Formula	Case	Theory	Result
F-covered Si(110) with one adatom bound to each topmost Si	etch step (*Si)(*SiF)SiF2 + F2(g) → (*Si)SiF3 + *SiF2 (F2 breaking the Si-Si chain bond; once the site has reacted with 1 F2), simulation cell of 1.25 nm²	r²SCAN+rVV10	ZPE correction to the activation energy from the adsorbed state -0.02 eV; ΔE_ZPE of the transition state vs. separated reactants 0.00 eV; change in zero-point energy upon adsorption, before reaction 0.02 eV
α-cristobalite SiO2(101) with 4.9 single silanols per nm²	etch step (*CH2)SiF3 + HF(g) → *CH3 + SiF4(g) (HF breaking the last Si-C back bond), 1.63 nm² cell	r²SCAN+rVV10	ZPE correction to the activation energy from the adsorbed state -0.10 eV; ΔE_ZPE of the transition state vs. separated reactants -0.03 eV; change in zero-point energy upon adsorption, before reaction 0.08 eV; zero-point contribution to ΔE_rxn from separated reactants to separated products 0.07 eV